DFT results

An O vacancy (charge +2; 0.7 Å into the amorphous In3GaZn2O8 from the interface; nearest its centre are O at 1.9 Å, O at 2.3 Å and Hf at 2.3 Å) in a stack of bilayer of a-HfO2 on top of a-In3GaZn2O8 was studied in PBEsol on HSE06 geometries (remark: atoms' shifts narrowly missed their lab check; one small model of the interface), where its initial-state Hf 4f binding-energy shift caused by the defect (one atom 3.5 Å from the defect's centre) equals 0.40 eV, its initial-state O 1s binding-energy shift caused by the defect (one atom 3.5 Å from the defect's centre) equals 0.02 eV, its initial-state O 1s binding-energy shift caused by the defect (one atom 3.6 Å from the defect's centre) equals 0.30 eV and its initial-state Zn 2p binding-energy shift caused by the defect (one atom 3.6 Å from the defect's centre) equals 0.49 eV.

Cd on Ga's site next to Mn on Ga's site in wurtzite GaN (P63mc) (charge 0, spin 3/2, about Cs symmetry, nucleus: Ga with 4 N at 1.89 to 2.01 Å, 3.24 Å from the atom with the most spin, mean of 2 alike) was studied in DD-PBE0 on HSE06 geometries, where its quadrupole coupling eQVzz/h of ⁶⁹Ga equals 17.4 MHz and its net spin on the atom (in its Voronoi cell) equals 0.010 electrons.

Within HSE06 ΔSCF on r2SCAN+rVV10 geometries, a C atom (in C5H7O2; bonded to H and 2 C) of reacted acetylacetone (enol) (split into C5H7O2 (on Y) and H (on O)) on pristine bixbyite-type Y2O3(111) (coverage = 0.52/nm2) (remark: its lab check passed, but had no case like this; other products may be lower) is found to have a core-level C 1s binding energy (from the vacuum level of the adsorbate-free surface, calibrated to one measured line) of 289.40 eV.

gaseous BCl2(iPr-amd)⁺ (doublet, cation of: dichloro(N,N'-diisopropylacetamidinato)borane) was studied in ωB97X-D3(BJ), where its zero-point energy equals 6.878 eV.